Computed values

orthorhombic La<sub>2</sub>TaN<sub>3</sub>O in Immm, (100)-oriented surface, 7.9-Å-thick slab by r2SCAN+rVV10 -> E<sub>vac</sub> − E<sub>VBM</sub> 3.08 eV
CuBiO<sub>3</sub>, film with its surfaces parallel to the (001) planes, thickness ≈ 13 Å, indices referred to the ordered cell, As substituted for the outermost Bi by DFT (r2SCAN) -> E<sub>vac</sub> − E<sub>VBM</sub> 6.54 eV
Ga2PAs in P21/m, (010) surface, 5.9 Å film by DFT (r2SCAN) -> E<sub>vac</sub> − E<sub>VBM</sub> 5.07 eV
monoclinic beryllium diphosphide in C2/c, (001)-oriented surface, 7.5-Å-thick slab by hybrid DFT (HSE06) -> E<sub>vac</sub> − E<sub>VBM</sub> 4.75 eV
CuGeAsSe in R3m, (11-20) surface, 7.9 Å film by hybrid DFT (HSE06) -> E<sub>vac</sub> − E<sub>VBM</sub> 5.52 eV
monoclinic LiScI<sub>4</sub> in C2/m, free-standing 2D crystal, 1 monolayer by TM -> E<sub>vac</sub> − E<sub>VBM</sub> 6.21 eV
rhombohedral CsRbO in R3m, (11-20)-oriented surface, 8.2-Å-thick slab by DFT (r2SCAN) -> E<sub>vac</sub> − E<sub>VBM</sub> 1.97 eV
tetragonal magnesium boronitride in P4/mmm, (110)-oriented surface, 10.9-Å-thick slab by DFT (r2SCAN) -> E<sub>vac</sub> − E<sub>VBM</sub> 3.77 eV
tetragonal barium dioxide in I4/mmm, (100)-oriented surface, 3.8-Å-thick slab by HSE12 -> E<sub>vac</sub> − E<sub>VBM</sub> 5.25 eV
TiSnS4 in P21/c, (001) surface, 9.1 Å film by r2SCAN+SOC -> E<sub>vac</sub> − E<sub>VBM</sub> 5.50 eV
β-strontium carbodiimide, (11-20)-oriented surface, 5.9-Å-thick slab by N12-SX -> E<sub>vac</sub> − E<sub>VBM</sub> 4.20 eV
monoclinic HfPt<sub>3</sub>Se<sub>8</sub> in C2/m, free-standing 2D crystal, 1 monolayer by HSE12s+SOC (remark: doubtful: this k-mesh is coarse for a metal) -> E<sub>vac</sub> − E<sub>VBM</sub> 5.69 eV